Calculations on a Ga atom (bonded to 4 O; 3.59 Å from the defect) at interstitial H (charge -1; as H on metal; nearest metals Zn at 1.7 Å, In at 1.9 Å, Zn at 2.9 Å, In at 2.9 Å and In at 3.4 Å) in amorphous InGaZnO4 of low density (5.53 g/cm³) with DFT-r2SCAN (remark: not checked against measurements; a learned potential made the glass; usually not the lowest form at this charge; without the cell's charged background, about 0.2 eV higher per unit of positive charge; with the core hole its sign may differ) yield an initial-state Ga 1s binding-energy shift (relative to its element's mean in the defect-free film) of 0.24 eV and an initial-state Ga 1s binding-energy shift (relative to the same atom without the defect) of -0.01 eV.